TaPd24Cu2Zn10Al11 in P-3m1, (11-20) surface, slab: large by the study of adsorption in BEEF-vdW (on RPBE's structures) => BEEF-vdW ensemble uncertainty in the H adsorption energy 0.15 eV, BEEF-vdW ensemble uncertainty in the N adsorption energy 0.27 eV, BEEF-vdW ensemble uncertainty in the adsorption energy difference between H and N 0.25 eV